First-principles data

| crystal | system | method | remark | result |
|---|---|---|---|---|
| subsurface interstitial P under the Pt(111) surface | 2.1 P atoms/nm², most stable site 2.15 to 4.3 Å deep | rev-vdW-DF2 | this method missed its lab check on pure metals; a whole plane shifted sideways, so it may depend on the slab's size | solution energy of phosphorus with respect to gaseous PH3 less 3/2 H2 (exothermic negative) 0.12 eV; relative energy (on-surface phosphorus taken as zero) 2.55 eV |
| interstitial H atom just below the stepped (211) surface of rhodium | H coverage of 1.4 atoms/nm², most favorable site 2.15 to 4.3 Å beneath the surface | r2SCAN+rVV10 on rescaled rev-vdW-DF2 geometries | the slab may have a lower magnetic state | absorption energy of H relative to ½ H2(g) (negative = exothermic) 0.28 eV |
| interstitial carbon just below the Si/Ti-terminated (210) surface of TiSi | axes b < c < a, 1.0 C atoms/nm², most stable site up to 2.15 Å deep | rev-vdW-DF2 | this method missed its lab check on pure metals; a host atom moved far off its site | E_abs (C reference: CH4(g) − 2 H2(g), exothermic if < 0) 1.78 eV; relative energy (on-surface carbon taken as zero) -0.36 eV |
| subsurface interstitial N under the Ti(0001) surface | 1.9 N atoms/nm², most stable site 2.15 to 4.3 Å deep | rev-vdW-DF2 | this method missed its lab check on pure metals; magnetic, but relaxed without spin | solution energy of nitrogen with respect to gaseous NH3 less 3/2 H2 (exothermic negative) -3.29 eV; relative energy (on-surface nitrogen taken as zero) -1.03 eV |
| subsurface S_i in IrSi(011) (Si termination) | axis order b < a < c, 1.3 nm⁻² of S, most stable site (depth 2.15–4.3 Å) | r2SCAN+rVV10 on rescaled rev-vdW-DF2 geometries | the same calculation in rev-vdW-DF2 missed its lab check on pure metals; a whole plane shifted sideways, so it may depend on the slab's size | energy change on absorbing S from H2S(g) and releasing H2(g) (negative if energetically favourable) 2.72 eV; relative energy (on-surface sulfur taken as zero) 3.99 eV |
| interstitial fluorine just below the Co/Si-terminated (110) surface of CoSi2 | F coverage of 1.2 atoms/nm², most favorable site at most 2.15 Å beneath the surface | rev-vdW-DF2 | this method missed its lab check on pure metals | F absorption energy relative to gas-phase HF − ½ H2 (negative = exothermic) 2.78 eV; relative energy (on-surface fluorine taken as zero) 3.98 eV |